Computed values

r2SCAN+U predicts that Ruddlesden-Popper K3Mn2F7 has a manganese electric field gradient (V_zz) of -0.67 ×10²¹ V/m², an asymmetry parameter η of the Mn EFG tensor of 0.00, a magnitude of C_Q(Mn) of 5.33 MHz and a highest ν_NQR(Mn) of 1.60 MHz.
r2SCAN+U gives KFeCl3 [Pnma] a potassium electric field gradient (V_zz) of 0.97 ×10²¹ V/m², an asymmetry parameter η of the K EFG tensor of 0.83, a magnitude of C_Q(K) of 1.42 MHz, a highest ν_NQR(K) of 0.787 MHz, an iron electric field gradient (V_zz) of 16.2 ×10²¹ V/m² and an asymmetry parameter η of the Fe EFG tensor of 0.16.
r2SCAN meta-GGA gives Ca6 H1 N1 Si2 [P2_1/c, no. 14] a hydrogen electric field gradient (V_zz) of -0.012 ×10²¹ V/m², an asymmetry parameter η of the H EFG tensor of 0.67, a magnitude of C_Q(H) of 0.0008 MHz and a highest ν_NQR(H) of 0.0008 MHz.
r2SCAN meta-GGA predicts that Al1 Y1 Zn3 [I4mm, no. 107] has an yttrium electric field gradient (V_zz) of 3.95 ×10²¹ V/m², an asymmetry parameter η of the Y EFG tensor of 0.00, an aluminum electric field gradient (V_zz) of 0.33 ×10²¹ V/m², an asymmetry parameter η of the Al EFG tensor of 0.00, a magnitude of C_Q(Al) of 1.18 MHz and a highest ν_NQR(Al) of 0.354 MHz.
r2SCAN meta-GGA gives CeSc2WO8 [Cmmm] a tungsten electric field gradient (V_zz) of -3.36 ×10²¹ V/m² and an asymmetry parameter η of the W EFG tensor of 0.77.
r2SCAN meta-GGA gives Ti2Ta2Co [I4/mmm] a titanium electric field gradient (V_zz) of 1.58 ×10²¹ V/m², an asymmetry parameter η of the Ti EFG tensor of 0.00, a magnitude of C_Q(Ti) of 9.43 MHz, a highest ν_NQR(Ti) of 2.02 MHz, a tantalum electric field gradient (V_zz) of 10.0 ×10²¹ V/m² and an asymmetry parameter η of the Ta EFG tensor of 0.00.
r2SCAN+rVV10 gives Ga1 In1 La2 Se5 [Cmc2_1, no. 36] an indium electric field gradient (V_zz) of 4.15 ×10²¹ V/m², an asymmetry parameter η of the In EFG tensor of 0.65, a magnitude of C_Q(In) of 77.4 MHz, a highest ν_NQR(In) of 12.5 MHz, a gallium electric field gradient (V_zz) of -3.25 ×10²¹ V/m² and an asymmetry parameter η of the Ga EFG tensor of 0.35.
r2SCAN meta-GGA gives Ca3 Hf1 N8 Nb3 [R-3m, no. 166] a calcium electric field gradient (V_zz) of -3.00 ×10²¹ V/m², an asymmetry parameter η of the Ca EFG tensor of 0.19, a magnitude of C_Q(Ca) of 2.96 MHz, a highest ν_NQR(Ca) of 0.633 MHz, a hafnium electric field gradient (V_zz) of 5.10 ×10²¹ V/m² and an asymmetry parameter η of the Hf EFG tensor of 0.00.
r2SCAN+rVV10 predicts that Cd2 Cl9 K3 Sr1 [P-3m1, no. 164] has a strontium electric field gradient (V_zz) of -4.12 ×10²¹ V/m², an asymmetry parameter η of the Sr EFG tensor of 0.00, a magnitude of C_Q(Sr) of 30.4 MHz, a highest ν_NQR(Sr) of 5.07 MHz, a cadmium electric field gradient (V_zz) of 0.77 ×10²¹ V/m² and an asymmetry parameter η of the Cd EFG tensor of 0.00.
r2SCAN meta-GGA gives Co1 Ni1 Rh1 V1 [Pmmm, no. 47] a rhodium electric field gradient (V_zz) of -5.14 ×10²¹ V/m² and an asymmetry parameter η of the Rh EFG tensor of 0.04.
r2SCAN+U gives Cs1 I6 Pu1 Y1 [P312, no. 149] an iodine electric field gradient (V_zz) of -13.5 ×10²¹ V/m², an asymmetry parameter η of the I EFG tensor of 0.82, a magnitude of C_Q(I) of 224 MHz and a highest ν_NQR(I) of 61.1 MHz.
r2SCAN+rVV10 predicts that Se4 Sn1 Sr1 Zn1 [Ama2, no. 40] has a strontium electric field gradient (V_zz) of 2.71 ×10²¹ V/m², an asymmetry parameter η of the Sr EFG tensor of 0.65, a magnitude of C_Q(Sr) of 20.0 MHz, a highest ν_NQR(Sr) of 3.22 MHz, a zinc electric field gradient (V_zz) of -3.07 ×10²¹ V/m² and an asymmetry parameter η of the Zn EFG tensor of 0.80.